Calculations on ilmenite potassium metaantimonate with HSE06 yield a calculated E_gap of 4.40 eV.
With GW (G0W0@r²SCAN), we obtain for cinnabar-type mercury telluride (start: r²SCAN) a calculated E_gap of 0.98 eV. When HgTe (F-43m) is measured, the band gap is 0.0 eV (300 K).
Calculations on NaBaAsO4 (space group P3m1) with HSE06 yield a calculated E_gap of 5.59 eV.
Calculations on nickel manganese chloride (NiMnCl4) (space group P21212) with r²SCAN+U+rVV10 yield a calculated E_gap of 2.45 eV.
With r²SCAN+rVV10, we obtain for Cr3O2F4 (space group P41212) a calculated E_gap of 0.00 eV.
With HSE06, we obtain for CdPo (cadmium polonide) (space group F-43m) a calculated E_gap of 0.18 eV.
With PBE, we obtain for the Ti-Re-Pt compound Ti4Re3Pt (space group Im-3m) a calculated E_gap of 0.00 eV.
With HSE06, we obtain for the Ba-Mg-Bi compound BaMg2Bi2 (space group P-3m1) a calculated E_gap of 1.07 eV.